Computed values

formula & symmetry & theory & result \\
\hline
SrCoF4 & Cmcm & DFT-r2SCAN & mass per unit volume 4.410 g/cc; mean NN distance 2.077 angstrom; unit-cell parameter a 4.138 angstrom; unit-cell parameter b 14.86 angstrom; unit-cell parameter c 5.450 angstrom; average of the 6 shortest interatomic distances from the Co site 2.008 angstrom \\
Zn2Cd2Se3Te & C2 & Stillinger-Weber (force field) & volume per atom 26.6 A^3/atom \\